Simulation summary

r2SCAN run on (Zn, Hf)-codoped w-AlN with Zn on 16.7% and Hf on 16.7% of cation sites, (0001) film at +3% biaxial strain, one quasi-random Al32Zn8Hf8N48 cell, single domain (remark: the same calculation in r2SCAN+rVV10 missed its lab check) finished: piezoelectric modulus d33,f of a laterally clamped film along the surface normal = 14.84 pm/V
LDA run on titanium-doped HfO2 in the polar Pca2_1 phase, Ti on 6.25% of cation sites, (111) film at -1% biaxial strain, one quasi-random Hf30Ti2O64 cell, single domain, axis 1 the long one and 3 along the polarization as counted from fluorite (remark: not checked against measurements) finished: piezoelectric modulus d33,f of a laterally clamped film along the surface normal = -1.29 pm/V
LDA run on Hf0.5Zr0.5O2 in space group Pca2₁ (No. 29), (101) film at +1% biaxial strain, one quasi-random Hf16Zr16O64 cell, single domain, axis 1 the long one and 3 along the polarization as counted from fluorite (remark: not checked against measurements) finished: piezoelectric modulus d33,f of a laterally clamped film along the surface normal = -2.61 pm/V
r²SCAN+rVV10 run on Pca2₁ Hf0.5Zr0.5O2 with 6.25% Al on cation sites, compensated by vacancies on 1.56% of O sites, (111) film at +2% biaxial strain, one quasi-random Hf15Zr15Al2O63 cell, single domain, axis 1 the long one and 3 along the polarization as counted from fluorite (remark: not checked against measurements) finished: piezoelectric modulus d33,f of a laterally clamped film along the surface normal = 3.00 pm/V
LDA run on Pca2₁ Hf0.5Zr0.5O2 with 6.25% La on cation sites, compensated by vacancies on 1.56% of O sites, (111) film at +2% biaxial strain, one quasi-random Hf15Zr15La2O63 cell, single domain, axis 1 the long one and 3 along the polarization as counted from fluorite (remark: not checked against measurements) finished: piezoelectric modulus d33,f of a laterally clamped film along the surface normal = -0.58 pm/V
LDA run on ZrO2 in space group Pca2₁ (No. 29), (111) film at 0% biaxial strain, single domain, axis 1 the long one and 3 along the polarization as counted from fluorite (remark: not checked against measurements) finished: piezoelectric modulus d33,f of a laterally clamped film along the surface normal = -1.89 pm/V
PBEsol run on Pca2₁ HfO2 with 6.25% La on cation sites, compensated by vacancies on 1.56% of O sites, (111) film at +1% biaxial strain, one quasi-random Hf30La2O63 cell, single domain, axis 1 the long one and 3 along the polarization as counted from fluorite (remark: not checked against measurements) finished: piezoelectric modulus d33,f of a laterally clamped film along the surface normal = -2.13 pm/V
HSE06 run on yttrium-doped wurtzite Zn0.67Mg0.33O (12.5% of the cation sites) with 6.25% compensating cation vacancies, stress-free, one quasi-random Zn23Mg16Y6O48 cell, single domain (remark: the same calculation in r2SCAN+rVV10 missed its lab check) finished: substrate-clamped piezoelectric response d33,f along c = 12.07 pm/V